## Ta₂AlC (P6₃/mmc, #194), Fᵢ diffusion, (001) in-plane diffusion, highest-lying saddle configuration, fluorine neighboured by 2 Al and 1 Ta
r2SCAN results
shortest F-Al distance: 1.91 Å
shortest F-Ta distance: 2.20 Å
distance of F from the nearest ideal Al site: 1.66 Å
length of F's hop: 2.00 Å